Q: What does r2SCAN give for CaCoBH [P4/nmm, #129]?
A: The volume is 12.5 Å³/atom.

Task: estimate the r2SCAN result for NbMo7Si16 [P4/mmm, #123].
Answer: shear modulus 184 GPa and Young's modulus 429 GPa

Q: What does r²SCAN+U+rVV10 give for CoInF7 [Imm2, #44]?
A: The net magnetic moment is 0.00 μB/atom.

Task: estimate the r2SCAN result for Co3ZnGa3 [Pmma, #51].
Answer: net magnetic moment 0.00 μB/atom

Task: estimate the r2SCAN result for the NiAs-type RhBi(10-10) surface [P63/mmc, #194].
Answer: surface energy 0.84 J/m2

Q: What does r2SCAN give for Fe3Ga2 [I4/mmm, #139]?
A: The bulk modulus is 137 GPa.

Task: estimate the r2SCAN result for LaIn3O6 [P-3m1, #164].
Answer: volume 14.6 Å³/atom

Q: What does r²SCAN+rVV10 give for SmBiMoO5 [C2/m, #12] (remark: 4f moments left out)?
A: The net magnetic moment is 0.00 μB/atom.